Simulation summary

1. SiH3 adsorbed on Si-terminated tetragonal MoSi2(112) precovered with 5.6 I per nm², 1.24 nm² cell: rev-vdW-DF2 (remark: the surface itself rearranges; the search may have missed a lower arrangement of the layer) minimum adsorbate–surface Si–Mo distance 2.52 angstrom, shortest bond between an Si atom of the adsorbate and an Si atom of the surface 2.83 angstrom, minimum adsorbate–surface H–Si distance 1.64 angstrom, largest Si-H bond length inside the adsorbate 1.66 angstrom